[PET-MAD-S 1.6+D3(BJ) (machine-learned potential)] Sb2SSe2 (C2/m, #12): highest zone-centre vibration of the computed cell = 232.7 cm⁻¹